{"formula": "trigonal Sn₂Pb₄SeTe₅", "sg": "P3m1", "xc": "MACE-MPA-0 (machine-learned potential)", "formation energy [eV per atom]": -0.4}
{"formula": "tetragonal ZnCd₂MgTe₄", "sg": "I4̄", "xc": "MS-B86bl", "formation energy [eV per atom]": -0.6}
{"formula": "Ca4TeSe3", "sg": "R-3m", "xc": "LDA", "formation energy [eV per atom]": -2.0}
{"formula": "AgVGe", "sg": "P4/nmm", "xc": "PBEsol", "formation energy [eV per atom]": 0.1}
{"formula": "tetragonal GaInMg₂Ba", "sg": "I4mm", "xc": "PBEsol", "formation energy [eV per atom]": -0.3}
{"formula": "tetragonal GaGe₂Sb", "sg": "I4̄2d", "xc": "r2SCAN", "formation energy [eV per atom]": 0.0}
{"formula": "Rh2CuGa", "sg": "Fm-3m", "xc": "r2SCAN+rVV10", "formation energy [eV per atom]": -0.4}
{"formula": "trigonal Hg₃Mg₅S₈", "sg": "P3m1", "xc": "WC", "remark": "doubtful: it includes the strain energy of another functional's geometry", "formation energy [eV per atom]": -1.0}